Calculated properties

formula & space group & case & lab value & functional & remark & result \\
\hline
zinc-blende AlP & F-43m & at 1.5 GPa & AlP (zincblende, F-43m) at ambient pressure: smallest direct gap 3.62 eV (298 K) & HSE06 & - & theoretical direct band gap 4.355 eV \\
Mo6SiGe & Pm-3 & - & - & PET-OMAD-S (machine-learned potential) & - & atomic volume 15 Å^3/atom \\
rorisite (CaFCl) & P4/nmm & - & - & PBE+D3 & doubtful & hole eff. mass (directional harmonic avg.) 1.486 mₑ \\
Si2N & P42/mnm & - & - & r2SCAN & - & atomic volume 22 Å^3/atom \\